Computed values

At the PET-MAD-S 1.6 (machine-learned potential) level, In4SeS3 in Pm (remark: doubtful: it relaxed to a cell whose proportions differ from the given one's by over 8%) shows a minimum optical phonon frequency ω_min at the Γ point (imaginary modes negative) of 39.04 1/cm.